Simulation summary

gaseous VOCl (name: chlorooxovanadium) was studied in B2GP-PLYP-D3(BJ)//ωB97X-D3(BJ) (remark: the singlet is spin-contaminated, so the true gap is probably about twice this), where its relative electronic energy of the singlet (triplet = 0) equals 0.33 eV.
Within B2GP-PLYP-D3(BJ)//ωB97X-D3(BJ), gaseous MoCpF (name: (cyclopentadienyl)fluoromolybdenum) (remark: the singlet is spin-contaminated, so the true gap is probably about twice this) is found to have a relative electronic energy of the singlet (triplet = 0) of 0.20 eV.
gaseous Ru(OAc)2 (name: bis(acetato)ruthenium) was studied in PBE0-D3(BJ)//ωB97X-D3(BJ) (remark: the singlet is spin-contaminated, so the true gap is probably about twice this), where its relative electronic energy of the singlet (triplet = 0) equals 0.37 eV.
Within r2SCAN-D4//ωB97X-D3(BJ), gaseous ZrFCl (name: chlorofluorozirconium) (remark: the singlet is spin-contaminated, so the true gap is probably about twice this) is found to have a relative electronic energy of the singlet (triplet = 0) of 0.16 eV.
gaseous NbFCl2 (name: dichlorofluoroniobium) was studied in PBE0-D3(BJ)//ωB97X-D3(BJ) (remark: the singlet is spin-contaminated, so the true gap may differ much), where its relative electronic energy of the singlet (triplet = 0) equals 0.24 eV.
Within r2SCAN-D4//ωB97X-D3(BJ), gaseous Rh(NH2) (name: amidorhodium) (remark: the singlet is spin-contaminated, so the true gap is probably about twice this) is found to have a relative electronic energy of the singlet (triplet = 0) of 0.23 eV.
Within r2SCAN-D4//ωB97X-D3(BJ), gaseous Nb(OEt)2⁻ (triplet, anion of: diethoxoniobium) (remark: the singlet is spin-contaminated, so the true gap is probably about twice this) is found to have a relative electronic energy of the singlet (triplet = 0) of 0.05 eV.
Within PBE0-D3(BJ)//ωB97X-D3(BJ), gaseous Mo(CO)2 (name: dicarbonylmolybdenum) (remark: the singlet is spin-contaminated, so the true gap may differ much; a ground state's spin is unsure) is found to have a relative electronic energy of the singlet (triplet = 0) of 0.16 eV.
Within B2GP-PLYP-D3(BJ)//ωB97X-D3(BJ), gaseous WCp⁻ (triplet, anion of: (cyclopentadienyl)tungsten) (remark: the singlet is spin-contaminated, so the true gap is probably about twice this; a ground state's spin is unsure; spin-contaminated) is found to have a relative electronic energy of the singlet (triplet = 0) of -0.04 eV.
Within B2GP-PLYP-D3(BJ)//ωB97X-D3(BJ), gaseous Ir(PMe3)⁺ (triplet, cation of: (trimethylphosphine)iridium) (remark: the singlet is spin-contaminated, so the true gap is probably about twice this) is found to have a relative electronic energy of the singlet (triplet = 0) of 0.26 eV.
Within B2GP-PLYP-D3(BJ)//ωB97X-D3(BJ), gaseous Ni(OMe)2 (name: dimethoxonickel) (remark: the singlet is spin-contaminated, so the true gap is probably about twice this) is found to have a relative electronic energy of the singlet (triplet = 0) of 0.58 eV.
gaseous Ir(NMe2)2⁺ (triplet, cation of: bis(dimethylamido)iridium) was studied in B2GP-PLYP-D3(BJ)//ωB97X-D3(BJ) (remark: the singlet is spin-contaminated, so the true gap is probably about twice this; a ground state's spin is unsure), where its relative electronic energy of the singlet (triplet = 0) equals 0.22 eV.
Within ωB97M-V//ωB97X-D3(BJ), gaseous P(SH) (name: (sulfanyl)phosphorus) (remark: the singlet is spin-contaminated, so the true gap may differ much; a ground state's spin is unsure) is found to have a relative electronic energy of the singlet (triplet = 0) of 0.10 eV.
Within ωB97M-V//ωB97X-D3(BJ), gaseous NiI(NH2) (name: amidoiodonickel) (remark: the singlet is spin-contaminated, so the true gap is probably about twice this) is found to have a relative electronic energy of the singlet (triplet = 0) of 0.52 eV.
Within r2SCAN-D4//ωB97X-D3(BJ), gaseous TiCpCl2⁻ (triplet, anion of: dichloro(cyclopentadienyl)titanium) (remark: the singlet is spin-contaminated, so the true gap is probably about twice this) is found to have a relative electronic energy of the singlet (triplet = 0) of 0.27 eV.
Within r2SCAN-D4//ωB97X-D3(BJ), gaseous Rh(chd)⁻ (triplet, anion of: (1,3-cyclohexadiene)rhodium) (remark: the singlet is spin-contaminated, so the true gap is probably about twice this) is found to have a relative electronic energy of the singlet (triplet = 0) of 0.23 eV.
gaseous TiF(OH) (name: fluoro(hydroxo)titanium) was studied in r2SCAN-D4//ωB97X-D3(BJ) (remark: the singlet is spin-contaminated, so the true gap is probably about twice this), where its relative electronic energy of the singlet (triplet = 0) equals 0.60 eV.
Within B2GP-PLYP-D3(BJ)//ωB97X-D3(BJ), gaseous OsF3⁺ (triplet, cation of: osmium trifluoride) (remark: the singlet is spin-contaminated, so the true gap is probably about twice this) is found to have a relative electronic energy of the singlet (triplet = 0) of 0.44 eV.
gaseous B(PH3)⁻ (triplet, anion of: (phosphine)boron) was studied in ωB97M-V//ωB97X-D3(BJ) (remark: the singlet is spin-contaminated, so the true gap is probably about twice this), where its relative electronic energy of the singlet (triplet = 0) equals 0.32 eV.
gaseous Ru(C2H4) (name: (ethylene)ruthenium) was studied in r2SCAN-D4//ωB97X-D3(BJ) (remark: the singlet is spin-contaminated, so the true gap is probably about twice this), where its relative electronic energy of the singlet (triplet = 0) equals 0.38 eV.
Within ωB97M-V//ωB97X-D3(BJ), gaseous SeS (name: selenium monosulfide) (remark: the singlet is spin-contaminated, so the true gap is probably about twice this) is found to have a relative electronic energy of the singlet (triplet = 0) of 0.25 eV.
gaseous ZrCp⁻ (triplet, anion of: (cyclopentadienyl)zirconium) was studied in PBE0-D3(BJ)//ωB97X-D3(BJ) (remark: the singlet is spin-contaminated, so the true gap is probably about twice this), where its relative electronic energy of the singlet (triplet = 0) equals 0.37 eV.
gaseous Sn(OAc)⁻ (triplet, rearranged, anion of: (acetato)tin) was studied in B2GP-PLYP-D3(BJ)//ωB97X-D3(BJ) (remark: the singlet is spin-contaminated, so the true gap is probably about twice this), where its relative electronic energy of the singlet (triplet = 0) equals 0.23 eV.
gaseous IrClBr2 (name: dibromochloroiridium) was studied in ωB97M-V//ωB97X-D3(BJ), where its relative electronic energy of the singlet (triplet = 0) equals 0.21 eV and its electronic energy of the quintet relative to the triplet equals 0.35 eV.